Simulation summary

Q: What does a collision-limit estimate on PBE0-D3(BJ) give for the gas-phase reaction GaMe2(acac) → GaMe(acac) + Me (acac: acetylacetonato) (remark: not checked against measurements)?
A: The log10 of an upper bound on the high-pressure rate constant in s⁻¹ (200 °C) is -16.8, the log10 of an upper bound on the high-pressure rate constant in s⁻¹ (300 °C) is -10.6 and the log10 of an upper bound on the high-pressure rate constant in s⁻¹ (400 °C) is -6.3.

Q: What does a collision-limit estimate on ωB97M(2)//PBE0-D3(BJ) give for the gas-phase reaction Zr(tBu)Cl3 → ZrCl3 + tBu (remark: not checked against measurements)?
A: The log10 of an upper bound on the high-pressure rate constant in s⁻¹ (200 °C) is -9.0, the log10 of an upper bound on the high-pressure rate constant in s⁻¹ (300 °C) is -4.0 and the log10 of an upper bound on the high-pressure rate constant in s⁻¹ (400 °C) is -0.5.

Task: estimate the a collision-limit estimate on ωB97M-V//PBE0-D3(BJ) result for the gas-phase reaction ZrBr(NMe2)3 → Zr(NMe2)3 + Br (remark: not checked against measurements).
Answer: log10 of an upper bound on the high-pressure rate constant in s⁻¹ (200 °C) -33.7, log10 of an upper bound on the high-pressure rate constant in s⁻¹ (300 °C) -24.8 and log10 of an upper bound on the high-pressure rate constant in s⁻¹ (400 °C) -18.6

Task: estimate the a collision-limit estimate on ωB97M(2)//PBE0-D3(BJ) result for the gas-phase reaction Pd(dmamp)2 → Pd(dmamp) + dmamp (dmamp: 1-dimethylamino-2-methyl-2-propoxo) (remark: not checked against measurements; far from the other functionals).
Answer: log10 of an upper bound on the high-pressure rate constant in s⁻¹ (200 °C) -25.4, log10 of an upper bound on the high-pressure rate constant in s⁻¹ (300 °C) -17.0 and log10 of an upper bound on the high-pressure rate constant in s⁻¹ (400 °C) -11.0

Q: What does a collision-limit estimate on PBE0-D3(BJ) give for the gas-phase reaction [Ta(OMe)5]2 → 2 Ta(OMe)5 (remark: not checked against measurements)?
A: The log10 of an upper bound on the high-pressure rate constant in s⁻¹ (200 °C) is 6.4, the log10 of an upper bound on the high-pressure rate constant in s⁻¹ (300 °C) is 9.0 and the log10 of an upper bound on the high-pressure rate constant in s⁻¹ (400 °C) is 10.8.

Task: estimate the a collision-limit estimate on PBE0-D3(BJ) result for the gas-phase reaction SeMe(iPr) → SeMe + iPr (remark: not checked against measurements).
Answer: log10 of an upper bound on the high-pressure rate constant in s⁻¹ (200 °C) -7.5, log10 of an upper bound on the high-pressure rate constant in s⁻¹ (300 °C) -2.9 and log10 of an upper bound on the high-pressure rate constant in s⁻¹ (400 °C) 0.3

Task: estimate the a collision-limit estimate on r2SCAN-D4//PBE0-D3(BJ) result for the gas-phase reaction ScCp2I → ScCp2 + I (remark: not checked against measurements).
Answer: log10 of an upper bound on the high-pressure rate constant in s⁻¹ (200 °C) -21.8, log10 of an upper bound on the high-pressure rate constant in s⁻¹ (300 °C) -15.1 and log10 of an upper bound on the high-pressure rate constant in s⁻¹ (400 °C) -10.4

Task: estimate the a collision-limit estimate on CCSD(T)//PBE0-D3(BJ) result for the gas-phase reaction Zr(MeCp)I3 → Zr(MeCp)I2 + I (remark: not checked against measurements).
Answer: log10 of an upper bound on the high-pressure rate constant in s⁻¹ (200 °C) -17.6, log10 of an upper bound on the high-pressure rate constant in s⁻¹ (300 °C) -11.5 and log10 of an upper bound on the high-pressure rate constant in s⁻¹ (400 °C) -7.2

Q: What does a collision-limit estimate on CCSD(T)//PBE0-D3(BJ) give for the gas-phase reaction Al(CH2SiMe3)Cl2 → AlCl2 + CH2SiMe3 (remark: not checked against measurements)?
A: The log10 of an upper bound on the high-pressure rate constant in s⁻¹ (200 °C) is -19.4, the log10 of an upper bound on the high-pressure rate constant in s⁻¹ (300 °C) is -12.5 and the log10 of an upper bound on the high-pressure rate constant in s⁻¹ (400 °C) is -7.7.

Q: What does a collision-limit estimate on r2SCAN-D4//PBE0-D3(BJ) give for the gas-phase reaction [Hf(OMe)4]2 → 2 Hf(OMe)4 (remark: not checked against measurements)?
A: The log10 of an upper bound on the high-pressure rate constant in s⁻¹ (200 °C) is 3.4, the log10 of an upper bound on the high-pressure rate constant in s⁻¹ (300 °C) is 5.9 and the log10 of an upper bound on the high-pressure rate constant in s⁻¹ (400 °C) is 7.7.

Task: estimate the a collision-limit estimate on CCSD(T)//PBE0-D3(BJ) result for the gas-phase reaction SiI(OMe)3 → SiI(OMe)2 + OMe (remark: not checked against measurements).
Answer: log10 of an upper bound on the high-pressure rate constant in s⁻¹ (200 °C) -35.9, log10 of an upper bound on the high-pressure rate constant in s⁻¹ (300 °C) -26.2 and log10 of an upper bound on the high-pressure rate constant in s⁻¹ (400 °C) -19.4

Task: estimate the a collision-limit estimate on ωB97M(2)//PBE0-D3(BJ) result for the gas-phase reaction LuI3 → LuI2 + I (remark: not checked against measurements).
Answer: log10 of an upper bound on the high-pressure rate constant in s⁻¹ (200 °C) -22.7, log10 of an upper bound on the high-pressure rate constant in s⁻¹ (300 °C) -15.7 and log10 of an upper bound on the high-pressure rate constant in s⁻¹ (400 °C) -10.8

Task: estimate the a collision-limit estimate on PBE0-D3(BJ) result for the gas-phase reaction Hf(NHtBu)(NMe2)3 → Hf(NMe2)3 + NHtBu (remark: not checked against measurements).
Answer: log10 of an upper bound on the high-pressure rate constant in s⁻¹ (200 °C) -25.0, log10 of an upper bound on the high-pressure rate constant in s⁻¹ (300 °C) -17.1 and log10 of an upper bound on the high-pressure rate constant in s⁻¹ (400 °C) -11.5

Task: estimate the a collision-limit estimate on ωB97M-V//PBE0-D3(BJ) result for the gas-phase reaction YCl2(NHtBu) → YCl2 + NHtBu (remark: not checked against measurements).
Answer: log10 of an upper bound on the high-pressure rate constant in s⁻¹ (200 °C) -25.0, log10 of an upper bound on the high-pressure rate constant in s⁻¹ (300 °C) -17.2 and log10 of an upper bound on the high-pressure rate constant in s⁻¹ (400 °C) -11.7

Task: estimate the a collision-limit estimate on ωB97M(2)//PBE0-D3(BJ) result for the gas-phase reaction Ni(vtms)(CO)3 → Ni(CO)3 + SiMe3(vinyl) (vtms: vinyltrimethylsilane) (remark: not checked against measurements).
Answer: log10 of an upper bound on the high-pressure rate constant in s⁻¹ (200 °C) 5.4, log10 of an upper bound on the high-pressure rate constant in s⁻¹ (300 °C) 7.8 and log10 of an upper bound on the high-pressure rate constant in s⁻¹ (400 °C) 9.5

Q: What does a collision-limit estimate on ωB97M-V//PBE0-D3(BJ) give for the gas-phase reaction TiBr3 → TiBr2 + Br (remark: not checked against measurements; unsure, as CCSD(T) disagrees)?
A: The log10 of an upper bound on the high-pressure rate constant in s⁻¹ (200 °C) is -21.1, the log10 of an upper bound on the high-pressure rate constant in s⁻¹ (300 °C) is -14.5 and the log10 of an upper bound on the high-pressure rate constant in s⁻¹ (400 °C) is -9.9.

Q: What does a collision-limit estimate on ωB97M(2)//PBE0-D3(BJ) give for the gas-phase reaction [Y(NCO)3]2 → 2 Y(NCO)3 (remark: not checked against measurements; the dimer is a loose pair)?
A: The log10 of an upper bound on the high-pressure rate constant in s⁻¹ (200 °C) is -7.6, the log10 of an upper bound on the high-pressure rate constant in s⁻¹ (300 °C) is -3.0 and the log10 of an upper bound on the high-pressure rate constant in s⁻¹ (400 °C) is 0.3.

Task: estimate the a collision-limit estimate on PBE0-D3(BJ) result for the gas-phase reaction Al(NMe2)2(OH) → Al(NMe2)2 + OH (remark: not checked against measurements).
Answer: log10 of an upper bound on the high-pressure rate constant in s⁻¹ (200 °C) -39.0, log10 of an upper bound on the high-pressure rate constant in s⁻¹ (300 °C) -29.1 and log10 of an upper bound on the high-pressure rate constant in s⁻¹ (400 °C) -22.2

Q: What does a collision-limit estimate on CCSD(T)//PBE0-D3(BJ) give for the gas-phase reaction CrO3 → CrO2 + O (remark: not checked against measurements; a large T1 diagnostic)?
A: The log10 of an upper bound on the high-pressure rate constant in s⁻¹ (200 °C) is -30.4, the log10 of an upper bound on the high-pressure rate constant in s⁻¹ (300 °C) is -22.0 and the log10 of an upper bound on the high-pressure rate constant in s⁻¹ (400 °C) is -16.0.

Q: What does a collision-limit estimate on PBE0-D3(BJ) give for the gas-phase reaction TiEt(OMe)3 → Ti(OMe)3 + Et (remark: not checked against measurements)?
A: The log10 of an upper bound on the high-pressure rate constant in s⁻¹ (200 °C) is -2.2, the log10 of an upper bound on the high-pressure rate constant in s⁻¹ (300 °C) is 1.9 and the log10 of an upper bound on the high-pressure rate constant in s⁻¹ (400 °C) is 4.7.

Q: What does a collision-limit estimate on ωB97M(2)//PBE0-D3(BJ) give for the gas-phase reaction Ag(hfac)(PF3) → Ag(hfac) + PF3 (hfac: hexafluoroacetylacetonato) (remark: not checked against measurements)?
A: The log10 of an upper bound on the high-pressure rate constant in s⁻¹ (200 °C) is 6.8, the log10 of an upper bound on the high-pressure rate constant in s⁻¹ (300 °C) is 8.8 and the log10 of an upper bound on the high-pressure rate constant in s⁻¹ (400 °C) is 10.2.

Task: estimate the a collision-limit estimate on ωB97M(2)//PBE0-D3(BJ) result for the gas-phase reaction Ge(guan)2 → Ge(guan) + guan (guan: N,N'-diisopropyl-2-dimethylamidoguanidinato) (remark: not checked against measurements).
Answer: log10 of an upper bound on the high-pressure rate constant in s⁻¹ (200 °C) -11.3, log10 of an upper bound on the high-pressure rate constant in s⁻¹ (300 °C) -5.6 and log10 of an upper bound on the high-pressure rate constant in s⁻¹ (400 °C) -1.6

Task: estimate the a collision-limit estimate on ωB97M(2)//PBE0-D3(BJ) result for the gas-phase reaction HfCl2(NH2)2 → HfCl2(NH2) + NH2 (remark: not checked against measurements).
Answer: log10 of an upper bound on the high-pressure rate constant in s⁻¹ (200 °C) -31.2, log10 of an upper bound on the high-pressure rate constant in s⁻¹ (300 °C) -22.7 and log10 of an upper bound on the high-pressure rate constant in s⁻¹ (400 °C) -16.7

Q: What does a collision-limit estimate on ωB97M(2)//PBE0-D3(BJ) give for the gas-phase reaction Ag(acac) → Ag + acac (acac: acetylacetonato) (remark: not checked against measurements)?
A: The log10 of an upper bound on the high-pressure rate constant in s⁻¹ (200 °C) is -9.4, the log10 of an upper bound on the high-pressure rate constant in s⁻¹ (300 °C) is -4.8 and the log10 of an upper bound on the high-pressure rate constant in s⁻¹ (400 °C) is -1.5.

Q: What does a collision-limit estimate on ωB97M-V//PBE0-D3(BJ) give for the gas-phase reaction TiCl(OiPr)3 → TiCl(OiPr)2 + OiPr (remark: not checked against measurements; unsure, as CCSD(T) disagrees)?
A: The log10 of an upper bound on the high-pressure rate constant in s⁻¹ (200 °C) is -22.6, the log10 of an upper bound on the high-pressure rate constant in s⁻¹ (300 °C) is -15.1 and the log10 of an upper bound on the high-pressure rate constant in s⁻¹ (400 °C) is -9.8.

Task: estimate the a collision-limit estimate on r2SCAN-D4//PBE0-D3(BJ) result for the gas-phase reaction CuCp → Cu + Cp (remark: not checked against measurements).
Answer: log10 of an upper bound on the high-pressure rate constant in s⁻¹ (200 °C) -6.7, log10 of an upper bound on the high-pressure rate constant in s⁻¹ (300 °C) -2.5 and log10 of an upper bound on the high-pressure rate constant in s⁻¹ (400 °C) 0.4

Q: What does a collision-limit estimate on r2SCAN-D4//PBE0-D3(BJ) give for the gas-phase reaction SiH2(NEt2)2 → SiH(NEt2)2 + H (remark: not checked against measurements)?
A: The log10 of an upper bound on the high-pressure rate constant in s⁻¹ (200 °C) is -23.6, the log10 of an upper bound on the high-pressure rate constant in s⁻¹ (300 °C) is -16.6 and the log10 of an upper bound on the high-pressure rate constant in s⁻¹ (400 °C) is -11.6.

Q: What does a collision-limit estimate on ωB97M(2)//PBE0-D3(BJ) give for the gas-phase reaction Ti(GeH3)Cl3 → TiCl3 + GeH3 (remark: not checked against measurements)?
A: The log10 of an upper bound on the high-pressure rate constant in s⁻¹ (200 °C) is -0.2, the log10 of an upper bound on the high-pressure rate constant in s⁻¹ (300 °C) is 2.9 and the log10 of an upper bound on the high-pressure rate constant in s⁻¹ (400 °C) is 5.2.

Q: What does a collision-limit estimate on ωB97M(2)//PBE0-D3(BJ) give for the gas-phase reaction Sn(NEtMe)2 → Sn(NEtMe) + NEtMe (remark: not checked against measurements)?
A: The log10 of an upper bound on the high-pressure rate constant in s⁻¹ (200 °C) is -7.7, the log10 of an upper bound on the high-pressure rate constant in s⁻¹ (300 °C) is -2.8 and the log10 of an upper bound on the high-pressure rate constant in s⁻¹ (400 °C) is 0.7.

Q: What does a collision-limit estimate on PBE0-D3(BJ) give for the gas-phase reaction SnI3 → SnI2 + I (remark: not checked against measurements)?
A: The log10 of an upper bound on the high-pressure rate constant in s⁻¹ (200 °C) is 4.0, the log10 of an upper bound on the high-pressure rate constant in s⁻¹ (300 °C) is 6.1 and the log10 of an upper bound on the high-pressure rate constant in s⁻¹ (400 °C) is 7.7.

Q: What does a collision-limit estimate on ωB97M(2)//PBE0-D3(BJ) give for the gas-phase reaction ZrF3(OH) → ZrF2(OH) + F (remark: not checked against measurements)?
A: The log10 of an upper bound on the high-pressure rate constant in s⁻¹ (200 °C) is -54.1, the log10 of an upper bound on the high-pressure rate constant in s⁻¹ (300 °C) is -41.7 and the log10 of an upper bound on the high-pressure rate constant in s⁻¹ (400 °C) is -33.0.

Q: What does a collision-limit estimate on ωB97M-V//PBE0-D3(BJ) give for the gas-phase reaction MoO2F2 → MoOF2 + O (remark: not checked against measurements)?
A: The log10 of an upper bound on the high-pressure rate constant in s⁻¹ (200 °C) is -47.1, the log10 of an upper bound on the high-pressure rate constant in s⁻¹ (300 °C) is -35.7 and the log10 of an upper bound on the high-pressure rate constant in s⁻¹ (400 °C) is -27.7.